Simulation summary

the gas-phase ligand exchange SnHCl3 + AlH3 → SnH2Cl2 + AlH2Cl by ωB97X-D3(BJ) => Sn-H distance (new bond in the first product) 1.69 Å, Sn-H Mayer bond order (new bond in the first product) 0.93, Hirshfeld charge on the Sn in the first product 0.52 e, Al-Cl distance (new bond in the second product) 2.10 Å, Al-Cl Mayer bond order (new bond in the second product) 1.18, Hirshfeld charge on the Al in the second product 0.52 e
SnCl₂ + GeH₄ → SnHCl + GeH₃Cl (gas-phase ligand exchange) by ωB97X-D3(BJ) => Sn-H distance (new bond in the first product) 1.77 Å, Sn-H Mayer bond order (new bond in the first product) 0.96, Hirshfeld charge on the Sn in the first product 0.39 e, Ge-Cl distance (new bond in the second product) 2.15 Å, Ge-Cl Mayer bond order (new bond in the second product) 1.01, Hirshfeld charge on the Ge in the second product 0.33 e